DFT results

crystal, system, functional, remark, additional s electron count in the atom's sphere compared with its defect-free value
a-InGaZnO₄ (cooling rate 270 K/ps), "In atom (with a share of the trapped electrons; neighbours O at 2.09, 2.13 and 2.36 Å; nearest metal In at 2.74 Å; 2.5 Å from the defect) at an O vacancy holding one H (charge -1; as H on metal; the missing O was bonded to 2 In and 2 Zn; nearest metals Zn at 1.9 Å, In at 2.0 Å, In at 2.5 Å, Zn at 2.8 Å and In at 3.5 Å)", DFT-r2SCAN, "a learned potential made the glass; metals trap two of the electrons, and in HSE06 such forms are almost never as stable as charge +1; includes a lasting rearrangement of the glass", 0.23